First-principles data

r²SCAN run on VAu (P4/nmm), on the lattice of TiAu finished: average distance from each atom to its closest neighbor = 2.756 Å, mean bond length between the V site and its 14 nearest neighbours = 2.961 Å
GGA-PBEsol run on ordered Rb2S0.5Se0.5 (R-3m, #166), fixed K4SSe cell finished: average distance from each atom to its closest neighbor = 3.188 Å, mean first-shell distance at the Rb site = 3.423 Å
r²SCAN run on NiCuAl (Imm2), on the lattice of PtCuAl finished: average distance from each atom to its closest neighbor = 2.604 Å, mean bond length between the Ni site and its 12 nearest neighbours = 2.672 Å
GGA-PBEsol run on Cr2Ni (Fd-3m, #227), fixed Cr2Ir cell finished: average distance from each atom to its closest neighbor = 2.469 Å, mean bond length between the Ni site and its 16 nearest neighbours = 2.768 Å
r²SCAN run on aluminum (R-3m, #166) (remark: doubtful: two programs disagree under PBEsol) finished: average distance from each atom to its closest neighbor = 2.611 Å, length of lattice vector a = 7.100 Å
r²SCAN run on Zn2Mg2SeTe3 (R3m), on the lattice of Cd2Mg2SeTe3 finished: average distance from each atom to its closest neighbor = 2.709 Å, mean bond length between the Zn site and its 4 nearest neighbours = 2.728 Å
r²SCAN run on ordered Na0.5Li0.5InTe2 (I-4, #82), +1.5% shear, axes [001] and [100] finished: average distance from each atom to its closest neighbor = 2.835 Å, minimum first-shell distance around In = 2.799 Å, longest center-to-vertex distance in the In coordination polyhedron = 2.818 Å
HSE run on ordered Cd0.25Zn0.5Hg0.25Se0.25Te0.75 (Cm, #8), +2% biaxial (001) strain at constant perpendicular cell length finished: average distance from each atom to its closest neighbor = 2.662 Å, minimum first-shell distance around Te = 2.702 Å, longest center-to-vertex distance in the Te coordination polyhedron = 2.855 Å